According to HSE12, the (110) surface of C54 TiGe2 (Fddd) (8.6 Å film) has a calculated band gap of 0.0 eV. Experimentally, bulk TiGe2 (Fddd) has a band gap of 0 eV (metallic, no gap).